Calculated properties

VNO2F6 [Cmmm] was studied in r²SCAN-L (remark: doubtful), where its mean electron mass equals 7.01 electron masses.
Within GGA-PBEsol, ZnLa2PbO6 [R-3] is found to have a mean electron mass of 0.63 electron masses.
Ga2Al3P5 [R3m] was studied in r²SCAN, where its mean electron mass equals 0.35 electron masses.
Ca2AsI [P3m1] (+1.12% shear strain between [0001] and [1-100]) was studied in r²SCAN+SOC (remark: doubtful), where its mean electron mass equals 0.76 electron masses.
Ba3CdO4 [Cmmm] was studied in r²SCAN, where its mean electron mass equals 0.35 electron masses.
Within GGA-PBEsol, MgCdHgS3 [C2221] is found to have a mean electron mass of 0.14 electron masses.
Within r²SCAN, CaBiSe2Br [C2/m] ((001) in-plane biaxial strain of +0.75%) is found to have a mean electron mass of 0.32 electron masses.
Within BLYP, HfTi3O8 [Immm] (+1.6% uniaxial deformation along [100]) is found to have a mean electron mass of 1.06 electron masses.
FrK2NbO4 [I-42m] (+4.5% [110]/[001] shear strain) was studied in r²SCAN, where its mean electron mass equals 0.52 electron masses.
SrNiSO6 [P312] was studied in GGA-PBEsol, where its mean electron mass equals 2.70 electron masses.
Within r²SCAN-L, CsRbSn2O3 [R-3m] (+3.6% [1-100]/[0001] shear strain) is found to have a mean electron mass of 0.34 electron masses.
C6H6 [Pbca] (+0.75% biaxial strain in the (010) plane) was studied in HSE06+D3(BJ), where its mean electron mass equals 1.67 electron masses.
Within r²SCAN, YScGa2O6 [P-3] is found to have a mean electron mass of 0.41 electron masses.
Within LDA, K4Ta3NbO12 [Im-3m] is found to have a mean electron mass of 0.38 electron masses.
Within rVV10, C22H14N2 [P21/c] (at 2 GPa) is found to have a mean electron mass of 1.25 electron masses.
Within vdW-DF-cx, ZnSe [R-3m] is found to have a mean electron mass of 0.17 electron masses. In the lab, ZnSe (cubic, F-43m) shows an electron mass of 0.17 m_e.